bare W(110) slab, reaction Hf(NMe2)4 → C8H23HfN4* + H* (by C-H scission; Hf(NMe2)4 = tetrakis(dimethylamido)hafnium) at a full inhibitor layer of trimethoxy(phenyl)silane (bound by SiPh(OMe)3 → SiC9H13O3* + ½ H2; 1.3 per nm²), A = 1.48 nm² per cell
functional: r2SCAN+rVV10
Bader charge of the reacting W atom at the transition state: 0.23 e
Bader charge of the reacting C atom at the transition state: 0.25 e
Bader charge of the reacting H atom at the transition state: -0.18 e